Calculated properties

r²SCAN with semicore states gives an O atom (bonded to 2 In and 1 Ga at 1.86 to 2.19 Å) in glassy InGaZnO$_4$ (defect-free, quenched sample 7) (remark: such values missed their lab check; a learned potential made the glass) a ¹⁷O quadrupolar coupling constant C_Q of 4.73 MHz.

HSE06 on r²SCAN geometries gives an O atom (bonded to 3 In and 1 Zn; 2.26 Å from the defect) at an O vacancy holding one H (charge -1; as H on metal; the missing O was bonded to 3 In and 1 Ga; nearest metals Ga at 1.6 Å, In at 2.2 Å, In at 2.4 Å, In at 2.5 Å and Ga at 3.4 Å) in amorphous In-Ga-Zn oxide (In:Ga:Zn = 2:1:2) (remark: such values missed their lab check; a learned potential made the glass; it may ionize in a larger cell; metals trap two of the electrons, and in HSE06 such forms are almost never as stable as charge +1; includes a lasting rearrangement of the glass) a ¹⁷O quadrupolar coupling constant C_Q of 3.28 MHz.

HSE06 on r²SCAN geometries predicts that an O atom (bonded to 3 In and 1 Zn at 1.91 to 2.17 Å) in amorphous mixed oxide of indium, gallium and zinc in the atomic proportions 5:1:3 (defect-free, quenched sample 1) (remark: such values missed their lab check; a learned potential made the glass) has a ¹⁷O quadrupolar coupling constant C_Q of -2.44 MHz.

LAK on r²SCAN geometries gives an O atom (bonded to 1 In, 1 Ga and 1 Zn; 2.40 Å from the defect) at interstitial H (charge +1; as a hydroxyl; nearest metals Ga at 2.4 Å, Zn at 2.5 Å, Ga at 3.1 Å, In at 3.2 Å and Zn at 3.7 Å) in amorphous mixed oxide of indium, gallium and zinc in the atomic proportions 3:2:1 (remark: such values missed their lab check; a learned potential made the glass) a ¹⁷O quadrupolar coupling constant C_Q of 2.88 MHz.